Computed values

Within hybrid DFT (HSE06), Cd₂Ge₃ (C2/m) is found to have an E_form of 0.32 eV per atom. As measured, HfO2 (phase not stated) has a formation enthalpy of -1113.7 kJ/mol. HfO2 (Pca21) was studied in MACE-MPA-0+D3(BJ) (machine-learned potential), where its E_form equals -3.79 eV per atom. Within rSCAN, Ti5In4Ge (P4/mmm) (remark: doubtful: it includes the strain energy of another functional's geometry) is found to have an E_form of -0.29 eV per atom. Y₂CuAgSe₄ (C2/m) (C2/m site ordering, fraction of unlike pairs = 100%) was studied in hybrid DFT (HSE06), where its E_form equals -1.45 eV per atom. SmLa₂O₄Cl (P4/mmm) was studied in SevenNet-l3i5 (machine-learned potential), where its E_form equals -3.28 eV per atom. In₄NAs₂Sb (R3m) was studied in hybrid DFT (HSE06) (remark: doubtful: it includes the strain energy of another functional's geometry), where its E_form equals 0.00 eV per atom. Within SevenNet-0 (machine-learned potential), Mn₂RuPd₆ (Fmmm) is found to have an E_form of -0.04 eV per atom. Within DFT (r2SCAN), GaAl₆NAs₆ (Cm) is found to have an E_form of -0.61 eV per atom.